clean Mo(110), ordered monolayer of the phosphonic acid C10H6F17O3P (R-PO(OH)2 → RPO3* + H2, R = 1H,1H,2H,2H-perfluorodecyl), molecules packed at 3.58 per nm², 1 to a cell / rev-vdW-DF2 (remark: this kind of calculation missed its lab check; such changes were mostly too negative) / change in work function on coating -0.14 eV
4-layer stack of H-MoTe2 in AbA BaB AbA BaB stacking, site order: bottom to top, uppercase = anion / rev-vdW-DF2 with spin-orbit coupling (remark: not checked against measurements) / calculated band gap 0.8 eV
H2S on Si(111) terminated by one OH group per surface Si atom, non-dissociative adsorption, θ = 0.87 nm⁻² / r2SCAN+rVV10 (remark: an idealized termination) / shortest hydrogen bond (S-H···O, from the adsorbate's H to the acceptor) 2.04 Å / largest change in S-H bond length on adsorption 0.011 Å
an isolated pair of neutral P and Sb atoms, lowest electronic state found, head-on collision, by centre-of-mass energy / scalar-relativistic PBE0 (remark: not checked against measurements; the basis may hold a barely bound electron too tightly) / distance of closest approach (at 3000 eV) 0.381 Å